Calculated properties

Pd2CrTe6 (C2/m) by r²SCAN+rVV10 -> avg. Bader vol. (Pd) 17.6 Å3, avg. Bader vol. (Cr) 12.0 Å3, avg. Bader vol. (Te) 32.4 Å3